DFT results

- Li<sub>4</sub>MnW<sub>3</sub>O<sub>12</sub> (space group P1, no. 1), neutral V<sub>O</sub> center: r2SCAN+U total magnetic moment change ΔM upon vacancy formation 0.00 Bohr magnetons
- SrZr<sub>3</sub>O (space group Cmcm, no. 63): r²SCAN (remark: the magnetic order is undecided) highest magnetic moment on any atom 0.04 Bohr magnetons, μ<sub>0M</sub> 0.02 T, modulus of the electron spin polarization P(E<sub>F</sub>) 24 %
- Al<sub>4</sub>Sb<sub>3</sub>N (space group P-43m, no. 215): r²SCAN average volume per atom 23.0 Å3/atom
- Sc<sub>2</sub>Mn<sub>3</sub>Ir (31-1) (space group C2/m, no. 12): r²SCAN surface energy per unit area 1.80 J m-2
- Co<sub>3</sub>GaN (111) (space group Pm-3m, no. 221): r²SCAN surface energy per unit area 1.63 J m-2
- TaWB2 (space group Amm2): r²SCAN formation energy -0.64 eV atom⁻¹
- Sr3GdAl8 (space group R3m): r2SCAN+rVV10, for its lowest face surface energy γ 0.92 J m-2, WF 2.53 eV
- La<sub>5</sub>Mo<sub>2</sub>O<sub>12</sub> (space group C2/m, no. 12): r²SCAN (remark: the magnetic order is undecided) net spin moment 0.05 Bohr magnetons per atom
- Y<sub>4</sub>N<sub>3</sub>S (space group R-3m, no. 166): r²SCAN shear modulus G 102 GPa, modulus of elasticity 246 GPa
- ZrSn<sub>2</sub> (10-11) (space group P6<sub>2</sub>22, no. 180): r²SCAN surface energy per unit area 1.09 J m-2
- Sb4Te3Se3 (space group Cm): r2SCAN+D4 energy barrier for interlayer sliding 1.96 meV/Å^2, interlayer slip barrier (harder-to-shear interface if there are two) 1.96 meV/Å^2
- Rb<sub>2</sub>Zn<sub>3</sub>SiAs<sub>4</sub> (space group C222, no. 21): r2SCAN+rVV10 bulk modulus B<sub>0</sub> 36 GPa
- NaMo3Se3 (space group P63/m), (10-10) surface: the study of adsorption in HSE06+D4 (starting from r2SCAN+rVV10's structures) CO adsorption energy (HSE06+D4) -0.48 eV
- C15 ThIr<sub>2</sub>: r²SCAN net spin moment 0.00 Bohr magnetons per atom
- Mg<sub>2</sub>Ag<sub>5</sub>Al (space group P4/mmm, no. 123): DFT-LDA average volume per atom 16.2 Å3/atom
- Rb2Sb4S7 (space group P21/c): r²SCAN bulk modulus B<sub>0</sub> 17 GPa